Compound	Space group	observed	Method	Result
Sr3P2	Pnma	Sr3P2 (phase not stated): formation enthalpy = -152 kcal/mol, or -1.32 eV/atom (298 K)	the learned potential PET-MAD, at its own relaxed structure and not DFT's	volume in a learned potential, at its own relaxed structure 33.16 Å³ per atom; formation energy in a learned potential, at its own relaxed structures -1.232 eV per atom; energy above rivals in a learned potential, at its own relaxed structures 56 meV per atom
CsPO3	Pnma	-	r2SCAN0	calculated least direct gap 7.84 eV; density 3.58 g/cm³; energy above competing phases 11 meV/atom
CoHfO3	P6_3cm	-	r2SCAN+U	gain of a spin spiral over the lowest collinear order 0.0 meV per magnetic atom; twist of the spin spiral 0 ° per nm; angle from collinear of the spiral's nearest spins that turn 0.00 °
NiPt2CuGe4	P2/m	-	r2SCAN+rVV10	formation energy -0.29 eV per atom